DFT results

* gas-phase ligand-exchange reaction Al(CH3)2Cl + BH3 → AlH(CH3)Cl + BH2CH3: ωB97X-D3(BJ) Al–C bond distance (reacting bond, first reactant) 1.94 Å, Mayer bond order (MBO) of the reactive Al–C bond in the first reactant 1.10, Al Hirshfeld charge (first reactant) 0.58 e, B–H interatomic distance for the bond undergoing reaction in the second reactant 1.20 Å, Mayer bond order (MBO) of the reactive B–H bond in the second reactant 0.98, q_Hirshfeld(B) in reactant 2 0.18 e
* intermediate complex in the ligand exchange AlH(CH3)2 + AlI3 → AlH(CH3)I + Al(CH3)I2 in the gas phase, spin multiplicity 1, containing both the breaking and the forming bonds: ωB97X-D3(BJ) d(Al–C) for the bond formed by the reaction 2.06 Å, Mayer bond order for the aluminum–carbon bond established in the course of the reaction 0.76
* transition state for the gas-phase protolysis reaction Al(CH3)2Cl + CH3OH → Al(CH3O)(CH3)Cl + CH4, on the singlet surface: ωB97X-D3(BJ) r(Al–C) for the bond being broken 2.11 Å, MBO of the breaking Al–C bond 0.68, r(H–O) for the bond being broken 1.20 Å, MBO of the breaking H–O bond 0.45, forming Al–O bond length 1.85 Å, forming-bond Al-O Mayer BO 0.67
* gaseous AlMe(SMe), name: (methanethiolato)(methyl)aluminium: ωB97X-D3(BJ) Al–C distance (center to ligand) 1.966 Å, Al–S separation 2.184 Å, ∠C–Al–S 115 deg